DFT results

The (110) surface of TiTaRe2 (Fm-3m) (8.9 Å film) was studied in DFT-PBE, where its E_surf equals 3.02 J/m².
Within HSE06@PBE, Al2Ga3Sb5 (Imm2) is found to have a calculated energy band gap of 0.87 eV. Experimentally, Al0.4Ga0.6Sb (alloy, F-43m) has a band gap of 1.16 eV (300 K, cast ingot, p-type 8.6e17 to 2.8e18 cm-3, optical).